wurtzite gallium(III) nitride (space group P63mc), Sc_{Ga}-Zn_{Ga} associate, q = -1; r²SCAN; average partial charge from Bader analysis of 2 gallium atoms 3.5 Å away from the defect center 1.61 e; net Bader charge of one gallium atom located 4.0 Å from the centre of the defect 1.62 e; average partial charge from Bader analysis of 2 gallium atoms 4.2 Å away from the defect center 1.61 e; average partial charge from Bader analysis of 2 gallium atoms 4.6 Å away from the defect center 1.61 e
hexagonal tungsten carbide (space group P-6m2), point defect Sb_{C}, rich limits from the elemental reference phases or the onset of spontaneous vacancy formation, neglecting secondary compound phases; RPBE on r²SCAN geometries (remark: not checked against measurements); dissolution energy of Sb from bulk Sb (W-rich) 8.24 eV; dissolution energy of Sb from bulk Sb (C-rich) 8.65 eV
monoclinic IGZO (space group P2/m), Li_{Zn}-Li_{Zn} associate, ordered-cation model, N↑ − N↓ equivalent to 1 μB at q = +1 and 0 μB at q = 0; DD-r²SCAN (remark: such barriers missed their lab check, and real ones can be far lower); classical electron trapping barrier from configuration-coordinate potential energy curves, defect charge +1 before capture 0.73 eV
the reaction AlI3* → AlI2* + I* on Al/Sc-terminated Al3Sc(111) precovered with 2.5 Me-amd per nm², 2.03 nm² cell, Me-amd: N,N'-dimethylacetamidinate; r²SCAN+rVV10//rev-vdW-DF2 (remark: the same calculation in rev-vdW-DF2 missed its lab check on clean surfaces' barriers); E_TS relative to the gas-phase reactant -2.00 eV
a Ge vacancy near the interface of SiO2 on Ge(001), 0.8 Å into the Ge from interface 1, at a site bonded to 2 Ge + 2 O; TASK (remark: one site in one model; a nearby site is lower; a lower state of another sort isn't counted; includes a wider rearrangement of the stack; the carrier is trapped on other atoms nearby; not converged with the cell's size; the same calculation in HSE06 missed its lab check); effective electron correlation energy, U_eff, of the defect in charge state -1 0.42 eV
bare (111) surface of cubic bixbyite In2O3, surface In atom (bonded to 4 O, and to 2 F of the adsorbate; 1.2 Å below the adsorbate-free surface's top heavy atom) beside reacted F2 (split into 2 × F (on In)), coverage 0.56 × 10¹⁴ cm⁻²; r²SCAN ΔSCF on r²SCAN+rVV10 geometries (remark: its lab check passed, but had no case like this; its calibration, in a metal, may not carry over; other products may be lower); E_B(In 3d5/2) (adsorbate-free surface E_vac = 0, calibrated to one experimental line) 450.05 eV
a-As2Se3, one H2O molecule, diffusion bottleneck in a single cell, its center 2.18 Å from the closest atom of the guest-free glass, closest contact d(H–Se) = 2.22 Å; r²SCAN+rVV10 (remark: a learned potential made the glass; a lower path may be missing); length of the activated jump 5.6 Å; net displacement of the most displaced host atom in the barrier-crossing event 0.5 Å; saddle-point energy of that single hop relative to its higher-energy endpoint (lower-precision settings) 0.54 eV; E_m of that single hop from its lower-energy site (coarser settings) 0.76 eV
polar orthorhombic (Pca21) Hf0.25Zr0.75O2 with Si on 6.25% of the cation sites, stress-free, one quasi-random Zr23Hf7Si2O64 cell; r²SCAN+rVV10 (remark: a more distorted form of the stress-free polar phase is lower); mean BEC of Si 4.41 e; mean BEC of Zr 5.33 e; mean BEC of Hf 5.25 e; mean BEC of O -2.63 e